With TASK, we obtain for BaSrCl4 [P4/mmm] (+2.4% biaxial strain in the (110) plane, other dimensions held) a calculated band gap Eg of 7.5 eV.

With rev-vdW-DF2, we obtain for Sn3S2Te4 [P3m1] (+1.5% strain applied along the [11-20] axis) a calculated band gap Eg of 0.0 eV.

Calculations on MgGe2I6 [C2/m] with SCAN0 yield a calculated band gap Eg of 3.7 eV.

With B1WC, we obtain for chalcopyrite MgGeAs2 (under an applied pressure of 0.5 GPa) a calculated band gap Eg of 1.7 eV.

Calculations on AgSb2F12 [P-1] (biaxial ε∥ = +0.8%, (001) plane) with HSE06+D3(BJ) yield a calculated band gap Eg of 0.0 eV.

Calculations on S [Pnnm] (+0.8% biaxial strain in the (010) plane) with GW (G0W0@r²SCAN) yield a calculated band gap Eg of 3.7 eV. Measurements on unstrained S (Fddd) find a band gap of 2.65 eV (298 K).

Calculations on palladium fluoride (PdF2) [Fm-3m] with PBEsol+DMFT yield a calculated band gap Eg of 3.1 eV.

Calculations on manganese nitride (Mn4N) [Pm-3m] (biaxial ε∥ = -1.5%, (110) plane) with HSE06 hybrid DFT yield a calculated band gap Eg of 0.0 eV.

With OFR2, we obtain for titanium molybdenum silicide (Ti3MoSi4) [Pm] (-4.5% biaxial strain parallel to (001), zero out-of-plane strain) a calculated band gap Eg of 0.0 eV.

With r2SCAN meta-GGA, we obtain for ruthenium hafnium carbide (Ru2Hf2C3) [C2/m] (+1.5% strain applied along the [001] axis) a calculated band gap Eg of 0.0 eV.

With DSH, we obtain for ZnAl4P4S [R3m] a calculated band gap Eg of 2.6 eV.

Calculations on the Ag-Cu compound Ag7Cu [P4/mmm] (biaxial ε∥ = -1%, (110) plane) with GGA-PBEsol yield a calculated band gap Eg of 0.0 eV.

Calculations on rubidium potassium copper fluoride (RbKCu2F6) [I422] (under an applied pressure of 4 GPa) with PBEsol+DMFT yield a calculated band gap Eg of 5.4 eV.

Calculations on MgScIr4 [F-43m] (+1% uniaxial strain along [111]) with HSE12s+SOC yield a calculated band gap Eg of 0.0 eV.

With PBEsol+DMFT, we obtain for C4H24Cl2N8NiO8S4 [P-1] a calculated band gap Eg of 4.4 eV.

With N12, we obtain for Ni6Cu2Sn4BiSb [P1] (cell parameters taken from Ni6Au2Sn4BiSb) a calculated band gap Eg of 0.0 eV.

Calculations on hafnium titanium sulfide (HfTi2S6) [C2/m] (cell parameters taken from HfZr2S6) with HSE06+D3(BJ) yield a calculated band gap Eg of 1.3 eV.

With GW (G0W0@HSE06), we obtain for GeCl3 [R-3] (under an applied pressure of 4 GPa) a calculated band gap Eg of 6.7 eV.

With r2SCAN meta-GGA, we obtain for the Mg-Ag compound MgAg3 [Pmmn] a calculated band gap Eg of 0.0 eV.

With r²SCAN+rVV10, we obtain for Re2SSeTe2 [P3m1] (cell parameters taken from W2SSeTe2) a calculated band gap Eg of 0.0 eV.

With rVV10, we obtain for ruthenium palladium platinum silicide (RuPd3Pt2Si3) [Amm2] a calculated band gap Eg of 0.0 eV.

Calculations on the Co-Pt-Cu compound Co2Pt2Cu3 [C2/m] (+1.5% biaxial strain parallel to (001), zero out-of-plane strain) with HSE06 hybrid DFT yield a calculated band gap Eg of 0.0 eV.

With DD-RSH-CAM, we obtain for zirconium molybdenum oxide (ZrMo2O8) [P-3m1] (+1% strain applied along the [1-100] axis) a calculated band gap Eg of 6.2 eV.

Calculations on wurtzite ZnSe [P63mc] (wurtzite input cell) with r2SCAN meta-GGA yield a calculated band gap Eg of 1.9 eV. As measured, ZnSe (P63mc) has a band gap of 2.8 eV (wurtzite).